r²SCAN+rVV10 gives monoclinic ScClIBr in C2 a mixing enthalpy with respect to C2/m ScClI<sub>2</sub> and C2/m ScClBr<sub>2</sub> of 4.419 meV atom⁻¹.